r²SCAN ΔSCF on r²SCAN+rVV10 geometries gives a surface Al atom (bonded to 4 O, and to F of the adsorbate; 1.1 Å below the adsorbate-free surface's top heavy atom) beside reacted HF (split into F (on Al) and H (on O)) on amorphous Al2O3 with 7.2 OH per nm² (coverage 0.90 per nm²) (remark: its lab check passed, but had no case like this; one small patch, and a learned potential made the glass; the surface is metastable, as it has a lower form; its calibration, in a metal, may not carry over; other products may be lower) an Al 2p3/2 core-level binding energy (CLBE, from the surface's pre-adsorption vacuum level, aligned to one measured peak) of 79.99 eV.